compound & system & functional & remark & result \\
\hline
the aqueous cleavage of the Si-O bond of Si(OH)3-OC(O)CH3 (a cluster model of deposited SiO2) by HF with H3O⁺ & 3 further explicit waters, etchant at 1 mol/L, its parts already together, associative path & r2SCAN-D4/SMD//B3LYP-D4 & this method missed its lab check & relative Gibbs energy of the pre-reactive complex (25 °C, separated reactants as zero) 19.8 kJ mol⁻¹; Gibbs free energy difference ΔG at 25 °C of transition state 1 (Si-F formation accompanied by H transfer) with respect to the sum of the isolated reactants 44.0 kJ mol⁻¹; Gibbs free energy of the intermediate (adduct) relative to the separated reactants at 25 °C 6.5 kJ mol⁻¹; ΔG of the product complex vs. separated reactants (25 °C) -16.8 kJ mol⁻¹ \\
the aqueous cleavage of the Ti-N bond of Ti(OH)3-NHTi(OH)3 (a cluster model of the oxidised surface of a nitride of Ti) by oxalic acid & 3 further explicit waters, etchant at 1 mol/L, a path on which the metal first binds the new group & ωB97M-V/C-PCM//B3LYP-D4 & this method missed its lab check; includes the metal's uptake of water; the metal may hold too few waters; forms with a further bridge, which can be much lower, were left out & relative Gibbs energy of the pre-reactive complex (25 °C, separated reactants as zero) -63.0 kJ mol⁻¹; ΔG$_{TS1}$ relative to the sum of the isolated reactants (Ti–O bond making, T = 25 °C) -35.3 kJ mol⁻¹; relative Gibbs energy of intermediate 1 (bond intact, new group other than H2O on the metal center, 25 °C, separated reactants = 0) -71.2 kJ mol⁻¹; Gibbs energy of the Ti–O bond-forming transition state (TS2) at 25 °C measured from the reactants at infinite separation -25.3 kJ mol⁻¹; free energy of the third transition state (Ti-N bond breaking) with respect to the isolated reactants at 25 °C -83.1 kJ mol⁻¹ \\